Simulation summary

crystal, system, method, remark, harmonic freq. (intensity-weighted avg.) [cm^-1]
α-cristobalite SiO2(101) with a single-silanol density of 4.9 nm⁻², "band of the Hf-O stretch of OH bonded to Hf (mixed with the Ti-O stretch of O bonded to C, Hf and Ti; Hf-O stretch of O bonded to Hf and Ti; 2 modes per cell) at the reacting site after the step Hf-O-H* + Ti(OMe)4 → Hf-O-Ti(OMe)3* + MeOH (earlier: HfCl4 binds at O-H and loses Cl as HCl, then H2O replaces the grafted group's Cl with OH, releasing HCl (three times)), 1.6 nm² surface cell", DFT (PBEsol), "such values missed their lab check in r2SCAN+rVV10; the product may have lower forms; less sure, as it couples to atoms that were held", 514